{"compound": "YAu", "space_group": "No. 63", "method": "SevenNet-l3i5 (machine-learned potential)", "softest optical mode frequency at q = 0 (negative if unstable) [cm⁻¹]": 53.98}
{"compound": "Ta₄RhCu", "space_group": "No. 65", "method": "MACE-MPA-0 (machine-learned potential)", "softest optical mode frequency at q = 0 (negative if unstable) [cm⁻¹]": -58.88}
{"compound": "Ba6GeO8", "space_group": "Fm-3m", "method": "rigid-ion Morse (force field)", "softest optical mode frequency at q = 0 (negative if unstable) [cm⁻¹]": 56.48}
{"compound": "YSH", "space_group": "P63/mmc", "system": "-2% biaxial strain in the (11-20) plane", "method": "r2SCAN meta-GGA", "softest optical mode frequency at q = 0 (negative if unstable) [cm⁻¹]": 130.9}